Calculated properties

[RPBE] Mg at the Σ3 (112)[1-10] symmetric tilt grain boundary (coherent twin) in bcc Mo, solute coverage 1.37 atoms/nm² (remark: the same calculation in r2SCAN missed its lab check; the solute's site lies off the boundary plane): strongest-binding-site segregation energy, relative to the most stable site in bulk Mo (negative if bound) = 0.00 eV